RPBE//rev-vdW-DF2 gives the reaction Hhfac* → hfac* + H* on Rh(211) (Hhfac: hexafluoroacetylacetone (enol), hfac: hexafluoroacetylacetonate) an activation energy (E_a) relative to the adsorbed reactant state of 1.03 eV and a transition-state energy referenced to the vapour-phase reactant of 0.61 eV.

DFT-PBEsol predicts that randomly distributed H interstitials in CuAl2 (space group I4/mcm) (6.2 for every 100 atomic sites of the perfect crystal) has a theoretical density of 4.41 g/cc and a volume dilatation referred to a perfect lattice of as many sites (uncertain by no less than 0.5 percentage points) of 2.0 %.

rev-vdW-DF2 with HSE06 band edges predicts that the point defect Zn_Al in luzonite-type Ga3AlAs4 (ordered structure, atoms exchanged with the bulk elements) (remark: not checked against measurements) has a defect formation energy at mid-gap of 0.62 eV and a most stable charge state with the Fermi level at midgap of -1 e.

CCSD(T)//ωB97X-D3(BJ) predicts that the unimolecular gas-phase decomposition of InF2(NH2) to InF2 + NH2 (remark: not checked against measurements) has a 0 K bond dissociation energy of 2.96 eV.

PBEsol with spin–orbit coupling + Boltzmann transport gives Al/Pt-terminated B20 PtAl(100) with a flat, clean surface (cut with its top layer 0.92 Å above the next (Al/Pt) layer, termination variant 1, primitive surface cell) (remark: the same calculation in r2SCAN missed its lab check on pure metals; leaves out conduction by topological surface states) a surface diffuseness 1 − p (0 = fully specular) of 0.363, a current-direction-averaged slope of film resistivity versus inverse thickness per surface, thick-film limit of 24.71 μΩ cm nm, a surface-scattering resistivity × thickness per surface of a thick film, for transport along the more conductive of two perpendicular surface axes of 23.40 μΩ cm nm, a resistivity increase times film thickness per surface in the thick-film limit, for current along the more resistive of two perpendicular surface axes of 26.04 μΩ cm nm, a degree of diffuse electron scattering 1 - p without relaxation (0 when purely specular) of 0.341 and a resistivity size-effect coefficient per surface, Δρ × t, thick-film limit, diffuse limit (p = 0) of 68.01 μΩ cm nm.

optB88-vdW//rev-vdW-DF2 gives the surface reaction CH3CH2C(O)CHCCHCHCH* + O* ⟶ CH3CHC(O)CHCCHCHCH* + OH* on the Ru(0001) slab (remark: the same calculation in rev-vdW-DF2 missed its lab check; the barrier may be too low, as DFT didn't follow the whole path) an E_a relative to separately adsorbed reactants of 1.10 eV.

PBE0-D3(BJ)//ωB97X-D3(BJ) gives the reaction SnOCl(g) + e⁻ → SnCl⁺(g) + O(g) + 2e⁻ (remark: not checked against measurements) a minimum energy thermochemically required for the reaction at 0 K of 10.54 eV.

DFT-r2SCAN gives an In atom (bonded to 6 O; 2.80 Å from the defect) at interstitial H (charge -1; as a hydroxyl; nearest metals In at 2.5 Å, Zn at 2.7 Å, In at 2.8 Å, In at 2.8 Å and In at 3.1 Å) in a-In–Ga–Zn–O with cation ratio In:Ga:Zn = 2:1:3 (remark: such values missed their lab check, which had only other elements; a learned potential made the glass; it may ionize in a larger cell; metals trap two of the electrons, and in HSE06 such forms are almost never as stable as charge +1; includes a lasting rearrangement of the glass) a nuclear quadrupole interaction constant C_Q(¹¹⁵In) of 218 MHz and an EFG asymmetry parameter η of 0.38.

r²SCAN+rVV10 predicts that wurtzite-type AlN containing Ge at 12.5% of cation sites and charge-balancing cation vacancies at 4.17% of cation sites (no applied stress, one SQS realization with cell contents Al40Ge6N48) (remark: this method missed its lab check) has an ε_∞ perpendicular to c of 4.35 and an electronic contribution-only relative permittivity ε_∞,33, 3 ∥ c of 4.52.

rev-vdW-DF2 gives the band of the antisymmetric N-H stretch of weakly hydrogen-bonded NH2 bonded to Al (6 modes per cell) on (10-10) surface of AlN with one NH2 group bonded to each outermost aluminum and one hydrogen atom to each outermost nitrogen (0.9 nm² per periodic cell) (remark: not checked against measurements) an infrared band strength per cell for out-of-plane polarisation of 1.8 km/mol.

DFT-r2SCAN predicts that the point defect F_Si in diamond cubic Si (defect charge +1, F relaxes away from the ideal site) has a F off-site displacement Δr of 0.91 Å.

G0W0@PBEsol on r²SCAN+rVV10 geometries gives the rutile modification of TiO2 ((100) film strained 50% of the way to the lattice of RhO2, space group Pnn2) (remark: not checked against measurements) a theoretical energy band gap of 3.60 eV.